Calculated properties

Calculations on orthorhombic BiGa2Sb2 (Cmc21, orthorhombic) with r2SCAN yield a net spin moment of 0.0 μB per atom.
Calculations on hexagonal Cs2KSb (P63/mmc, hexagonal) (temperature: 300) with r2SCAN+rVV10 yield a c-axis lattice thermal conductivity at 300 K from the Boltzmann transport equation with r2SCAN of 0.66 W m-1 K-1.